PBEsol run on Ga3AlBaO7 (P63) finished: formation enthalpy = -2.40 eV atom⁻¹
r2SCAN+SOC run on ScW (P4/nmm), (100) surface, 11.2 Å film (remark: doubtful: it includes the strain energy of another functional's geometry) finished: surface formation energy = 2.31 J/m2
BEEF-vdW run on Au6SrSi (R-3m), (10-10) surface, 9.7 Å thin film (remark: doubtful: it includes the strain energy of another functional's geometry) finished: surface formation energy = 0.51 J/m2
HSE06+D3(BJ) run on Te4O9 (R-3), arsenic-on-tellurium substitution (6-fold site), 1 of 8 replaced (remark: doubtful) finished: net spin magnetization integrated over the cell = 0.250 μ_B, maximum site-projected spin moment = 0.018 μ_B
SCAN run on AlN (R3m), phosphorus-on-nitrogen substitution (site 2 of 5), 1 of 35 replaced (remark: doubtful: it includes the strain energy of another functional's geometry) finished: ΔE_sub = 4.52 eV
PBEsol+D3(BJ) run on rock-salt SrO (Fm-3m), silicon-on-oxygen substitution, 1 of 16 replaced finished: net spin magnetization integrated over the cell = 2 μ_B, maximum site-projected spin moment = 1.005 μ_B
PBEsol run on CoIrHfSc (F-43m) finished: C12 = 135.1 GPa, C44 = 76.67 GPa, maximum site-projected spin moment = 0.969 μ_B, polycrystalline Poisson's ratio ν (Hill average) = 0.326, longitudinal wave velocity of the polycrystalline aggregate = 4.623 km s⁻¹, vt (polycrystal) = 2.349 km s⁻¹
optB88-vdW run on Pt3Pd9Nb4 (Cm) finished: DOS near EF (about ±0.4 eV) = 0.562 states/eV per atom
r2SCAN run on NbZnF6 (P312) finished: DOS near EF (about ±0.4 eV) = 0.969 states/eV per atom
HSE06 run on 6H-FeBaO3 (P63/mmc) (remark: doubtful: it includes the strain energy of another functional's geometry) finished: formation enthalpy = -1.99 eV atom⁻¹
HISS+SOC run on PdPt2Ca2Sr2 (R3m) finished: V/N = 26.7 Å^3/atom
r2SCAN+D3(BJ) run on γ-InSe finished: computed lowest direct bandgap = 0.823 eV; vs observed: smallest direct gap 1.35 eV (rhombohedral)